Simulation summary

[r²SCAN+rVV10] a shorted capacitor of polar (Pca21) Hf0.5Zr0.5O2 (001) between Ti-ended TiN(111) electrodes, 8 cation planes thick, ordered alloy, rock-salt TiN strained to fit the film, abrupt single-domain model, polarization counted from cubic fluorite, with Hf in place of all the outermost cations at its top interface, polarized away from the top interface, at the interface that the polarization points toward (remark: not checked against measurements; the film became distorted at an interface; the film reconstructed here): surface density of contacts between the film's Zr and the electrode's Ti = 13.9 per nm², shortest Zr(film)–Ti(electrode) distance = 2.88 Å, average length of interfacial contacts between Zr atoms of the film and Ti atoms of the electrode = 3.36 Å
[r²SCAN+rVV10] a shorted capacitor of tetragonal (P4mm) PbZr0.5Ti0.5O3 (001) between TiC(001) electrodes, 17 cation planes thick, ending in (Zr,Ti)O2, ordered alloy, rock-salt TiC strained to fit the film, abrupt single-domain model, at the interface that the polarization points away from (remark: not checked against measurements; the electrode is strained by up to 7.7%): surface density of contacts between the film's Zr and the electrode's Ti = 12.6 per nm², shortest Zr(film)–Ti(electrode) distance = 3.11 Å, average length of interfacial contacts between Zr atoms of the film and Ti atoms of the electrode = 3.11 Å
[r²SCAN+rVV10] shorted capacitor of polar (Pca21) Hf0.5Zr0.5O2 (001) on Ti-ended TiN(111) and under Au(111), 8 cation planes thick, ordered alloy, rock-salt TiN and fcc Au strained to fit the film, abrupt single-domain model, polarization counted from cubic fluorite, polarized away from the top interface, at the interface that the polarization points toward (remark: not checked against measurements; the film became distorted at an interface; the film reconstructed here): surface density of contacts between the film's Zr and the electrode's Ti = 13.9 per nm², shortest Zr(film)–Ti(electrode) distance = 2.92 Å, average length of interfacial contacts between Zr atoms of the film and Ti atoms of the electrode = 3.39 Å